First-principles data

With DFT-r2SCAN, we obtain for AlAs (F-43m) (in biaxial tension in (110), equal strains in the plane, free along its normal) an in-plane normal stress σ_[001] at σ_max (+ for tension) of 14.5 GPa, a normal stress along the in-plane direction transverse to [001] at the highest stress (tensile positive, compressive negative) of 14.0 GPa, a shortest Al–As bond length at peak stress among bonds present in the unstrained crystal of 2.53 Å and a maximum Al–As bond length at peak stress (bonds as defined in the unstrained crystal) of 2.91 Å.